First-principles data

hexagonal ScZrSnC (P-6m2, no. 187)
functional: DFT-r2SCAN
density of states within about 0.4 eV of the Fermi level: 0.345 states/eV per atom